Q: What does B2GP-PLYP-D3(BJ)//ωB97X-D3(BJ) give for the gas-phase dissociation Ta(OEt)3 → Ta(OEt)2 + OEt (remark: not checked against measurements; a ground state's spin is unsure; a structure keeps a stray imaginary mode)?
A: The dissociation energy at 0 K is 4.91 eV.